First-principles data

rhombohedral Mg₂Ga [R32], neutral magnesium monovacancy (next to 6 Ga and 6 Mg), supercell of 24 atoms
functional: HSEsol
mean density of states in a window of roughly ±0.4 eV centred on EF: 0.351 states/eV per atom

rhombohedral Sc₆BiO₁₂ [R3̄], neutral oxygen monovacancy (4-fold site), supercell of 38 atoms
functional: BLYP
mean density of states in a window of roughly ±0.4 eV centred on EF: 0.000 states/eV per atom

L12 AuCu3 [Pm-3m], Pt substituting for Au, 1 in 8
functional: PBEsol
mean density of states in a window of roughly ±0.4 eV centred on EF: 0.279 states/eV per atom

tetragonal Ba₂LaCu₃O₇ [P4mm], bromine at the oxygen position (site 3 of 4), substituted fraction x = 1/28
functional: r2SCAN
mean density of states in a window of roughly ±0.4 eV centred on EF: 0.341 states/eV per atom

W2MoN3 [P-6m2]
functional: MS2
mean density of states in a window of roughly ±0.4 eV centred on EF: 0.520 states/eV per atom

orthorhombic ordered W₀.₅Mo₀.₅RhCo₂ [Amm2], neutral cobalt on the tungsten site, supercell of 32 atoms
functional: PBEsol
mean density of states in a window of roughly ±0.4 eV centred on EF: 0.922 states/eV per atom
spin polarisation of the electronic states near the Fermi level: -4.02 %
total magnetic moment per cell: 12.13 Bohr magnetons
largest local spin magnetic moment μ_spin: 1.958 Bohr magnetons

rhombohedral CoNi₂Sn₄ [R3̄m], manganese at the nickel position, substituted fraction x = 1/8
functional: r2SCAN
remark: doubtful
mean density of states in a window of roughly ±0.4 eV centred on EF: 0.487 states/eV per atom
total magnetic moment per cell: 0.017 Bohr magnetons
largest local spin magnetic moment μ_spin: 3.359 Bohr magnetons

tetragonal W₂RhCo [I4/mmm]
functional: AM05
mean density of states in a window of roughly ±0.4 eV centred on EF: 0.631 states/eV per atom

tetragonal RhPt₃ [I4/mmm]
functional: HSE06
mean density of states in a window of roughly ±0.4 eV centred on EF: 1.244 states/eV per atom

infinite-layer LaNiO₂, carbon at the oxygen position, substituted fraction x = 1/16
functional: PBEsol
mean density of states in a window of roughly ±0.4 eV centred on EF: 0.339 states/eV per atom
spin polarisation of the electronic states near the Fermi level: -7.36 %
total magnetic moment per cell: 1.605 Bohr magnetons
largest local spin magnetic moment μ_spin: 0.718 Bohr magnetons

rhombohedral Zr₂Ti₅N₇ [R3̄m]
functional: PBEsol
mean density of states in a window of roughly ±0.4 eV centred on EF: 0.388 states/eV per atom

Rh2CuAl [Fm-3m], Zn substituting for Cu, 1 in 8
functional: PBEsol
mean density of states in a window of roughly ±0.4 eV centred on EF: 0.843 states/eV per atom